Simulation summary

Calculations on the reaction Si-H* + Si(OEt)4 → Si-OEt* + SiH(OEt)3 (ligand's swap with surface hydrogen) on H-terminated Si(100)-(2×1) with one H per dimer atom (1.18 nm² surface cell) with HSE06-D3(BJ)//r²SCAN+rVV10 with a ωB97M-V cluster correction (remark: not checked against measurements) yield an adsorption energy before reaction (negative if bound) of -0.67 eV, a reaction energy (from the separated reactants to the separated products) of 0.39 eV, a reaction energy (from the separated reactants to the adsorbed products, before desorption) of -0.16 eV and a desorption energy of the gaseous product of 0.55 eV.
Calculations on the etch step (*N)3Si(NH2) + HCl(g) → (*N)2SiCl(NH2) + *NH (HCl breaking the Si-N back bond) on (10-10) face of beta-Si3N4 carrying 4.5 NH2 and 4.5 NH groups per square nanometer (1.32 nm² supercell) with HSE06-D3(BJ)//r²SCAN+rVV10 with a ωB97M-V cluster correction (remark: not checked against measurements; a proton is already shared or passed in the adsorbed state) yield an adsorption energy before reaction (negative if bound) of -1.46 eV.
Calculations on the reaction O-Ta(NMe2)4* + O3 → O-Ta(NMe2)3(NMeCH2-OOOH)* (oxidant's insertion; following O-H* + Ta(NMe2)5 → O-Ta(NMe2)4* + HNMe2; the grafted Ta is bonded to one O of the surface) on α-cristobalite SiO2(101) with single silanols (one OH per surface Si) at 4.9 per nm² (surface cell area 1.63 nm²) with HSE06-D3(BJ)//r²SCAN+rVV10 (remark: not checked against measurements; an electron probably moves on adsorption; the surface has already gained unpaired spins) yield an adsorption energy before reaction (negative if bound) of -1.34 eV.
With r²SCAN+rVV10, we obtain for the etch step (*Ge)2(*GeH)Ge(SH) + HCl(g) → (*Ge)2GeCl(SH) + *GeH2 (HCl breaking the Ge-Ge dimer bond) on Ge(100)-(2×1):H,SH in which every dimer carries one SH and one H and every SH sits on the same side of the row (at the site Ge, initially S at 2.26 Å and Ge at 2.45, 2.46, 2.50 Å, surface cell of 1.28 nm²) (remark: not checked against measurements) an adsorption energy before reaction (negative if bound) of -0.32 eV and a reaction energy (from the separated reactants to the product) of -0.41 eV.
With HSE06-D3(BJ)//r²SCAN+rVV10, we obtain for the reaction GeH4(g) + NH2* → NH(GeH3)* + H2(g) (exchange with a surface group; the two bonds swap partners) at a surface Ga atom on GaN(0001) with H background coverage around the reaction site (H adatoms at 0.75 per surface atom, one of them on an adjacent Ga, 1.05 nm² cell) (remark: not checked against measurements; the surface rearranged as it relaxed) an adsorption energy before reaction (negative if bound) of -0.71 eV, a reaction energy (from the separated reactants to the separated products) of -0.09 eV, a reaction energy (from the separated reactants to the adsorbed products, before desorption) of -0.34 eV and a desorption energy of the gaseous product of 0.26 eV.
With HSE06-D3(BJ)//r²SCAN+rVV10, we obtain for the ligand transfer F* + CH3COCl → Cl* + CH3COF, which hands Cl to a top Zr atom (originally bonded to 6 F) on β-ZrF4(100) (1.54 nm² cell) (remark: not checked against measurements) an adsorption energy before reaction (negative if bound) of -1.18 eV, a reaction energy (from the separated reactants to the separated products) of 0.02 eV, a reaction energy (from the separated reactants to the adsorbed products, before desorption) of -0.27 eV and a desorption energy of the gaseous product of 0.28 eV.
Calculations on the etch step (*N)(*O)2Si(OH) + H2O(g) → (*O)2Si(OH)2 + *NH (H2O breaking the Si-N back bond) on amorphous Si2N2O terminated with 1.7 NH2, 3.4 OH and 3.4 NH groups per nm² (at the silicon atom originally bound to oxygen at 1.62, 1.63 and 1.63 Å and to nitrogen at 1.71 Å, with the 1.71 Å bond being cleaved, 1.18 nm² slab model) with HSE06-D3(BJ)//r²SCAN+rVV10 (remark: not checked against measurements; one patch of a glass that a learned potential made; one site of one small amorphous model; the surface is metastable, as it has a lower form) yield an adsorption energy before reaction (negative if bound) of -0.95 eV and a reaction energy (from the separated reactants to the product, at the best site found) of -0.36 eV.
With r²SCAN+rVV10, we obtain for the etch step (*C)3Si• + CF4(g) → (*C)3SiF + CF3(g) (the dangling bond taking F from CF4) on H-covered 4H-SiC(0001) with one adatom bound to each topmost Si (0.98 nm² supercell) (remark: not checked against measurements; on the hexagonally stacked one of this polytype's two terraces) an adsorption energy before reaction (negative if bound) of -0.14 eV, a reaction energy (from the separated reactants to the separated products) of -1.12 eV, a reaction energy (from the separated reactants to the adsorbed products, before desorption) of -1.30 eV and a desorption energy of the gaseous product of 0.18 eV.
With HSE06-D3(BJ)//r²SCAN+rVV10, we obtain for the reaction Ga(C2H5)3(g) → Ga(C2H5)2* + C2H5* (dissociative adsorption) at the two atoms of one dimer (bare As and bare As) on clean AlAs(001)-c(4×4)β (the dimer is the middle one of its block, 1.28 nm² cell) (remark: not checked against measurements) an adsorption energy before reaction (negative if bound) of -1.02 eV and a reaction energy (from the separated reactants to the product, at the best site found) of -1.97 eV.
With RPBE//r²SCAN+rVV10, we obtain for the reaction Ga(C2H5)3(g) → Ga(C2H5)2* + C2H5* (dissociative adsorption; Ga(C2H5)2 goes to the P atom and C2H5 to the In atom) at two bonded surface atoms (bare In and bare P) on clean InP(110) surface (1.47 nm² surface cell) (remark: not checked against measurements) an adsorption energy before reaction (negative if bound) of 0.06 eV and a reaction energy (from the separated reactants to the product) of -0.15 eV.